* [Hf(SO4)(OH)2(H2O)3] in aqueous solution, distorted octahedral, singlet, ligand bound by 1 sulfuryl O; ligand, in any protonation state: sulfate: ωB97M-V/SMD//B3LYP-D4 with no outer waters Wiberg bond order from Hf to the ligand's sulfuryl O 0.55, Hf–hydroxido Wiberg BO 0.93, smallest WBI between Hf and a coordinated water molecule 0.34, largest Hf–water Wiberg bond order 0.43